Cs2GaCl5 (space group I4mm) by r²SCAN+D3(BJ)-ATM => E$_{form}$ -1.9 eV/atom
TaPtCu (space group P-6m2) by MACE-MPA-0 (machine-learned potential) => E$_{form}$ -0.4 eV/atom
SnGe$_3$Se$_2$Te$_2$ (space group Cm) by SG4 => E$_{form}$ -0.2 eV/atom
Ti$_2$Rh$_2$Co$_3$Ni (space group Fmmm) by MACE-MPA-0 (machine-learned potential) => E$_{form}$ -0.4 eV/atom
KBa$_2$PO (space group P4/mmm) by r²SCAN => E$_{form}$ -1.6 eV/atom
Ta$_3$B$_2$S (space group P6$_3$/mmc) by MS1 => E$_{form}$ -0.7 eV/atom
Cs$_2$Au$_2$HfSe$_3$S (space group P1) by r²SCAN => E$_{form}$ -1.1 eV/atom
V2NbMoC3 (space group R3m) by SG4 => E$_{form}$ -0.4 eV/atom
Ga$_2$Al$_2$BAs$_5$ (space group R3m) by HSE => E$_{form}$ -0.3 eV/atom
Sn2Ge2S2TeSe (space group Pm) by r²SCAN+rVV10 => E$_{form}$ -0.3 eV/atom
YPtAu$_2$ (space group I4/mmm) by HSE => E$_{form}$ -0.9 eV/atom
Na$_2$CaPbBr$_6$ (space group R3) by HSE => E$_{form}$ -1.7 eV/atom
TiZn$_2$Ge (space group P4/mmm) by SCAN+rVV10 => E$_{form}$ -0.4 eV/atom
Mn$_5$Ga (space group Cmmm) by DFT-LDA (remark: doubtful: it includes the strain energy of another functional's geometry) => E$_{form}$ 0.0 eV/atom
NaAgSeTe$_2$ (space group C2/c) by PET-OMat-S (machine-learned potential) => E$_{form}$ -0.3 eV/atom
KLiMgO$_2$ (space group C2/m) by LAK (remark: doubtful: it includes the strain energy of another functional's geometry) => E$_{form}$ -2.2 eV/atom